BEEF-vdW on rescaled rev-vdW-DF2 geometries run on outward diffusion of O at the Si-terminated C54-TiSi2(111) surface, axes a < b < c, 1.5 O atoms/nm², from its most stable site 2.15 to 4.3 Å deep to that up to 2.15 Å deep (remark: not checked against measurements; the clean surface is partly reconstructed) finished: overall electronic energy barrier (w/o ZPVE) = 0.48 eV
rev-vdW-DF2 run on migration of the O atom deeper into Cu at its (100) surface, oxygen at 1.7 atoms per nm², moving from its lowest energy minimum at depths up to 2.15 Å to its lowest at depths of 2.15 to 4.3 Å finished: overall electronic energy barrier (w/o ZPVE) = 0.29 eV, zero-point energy (ZPE) contribution to the activation barrier = -0.01 eV, ν0(300 °C) = 6.1e+12 s⁻¹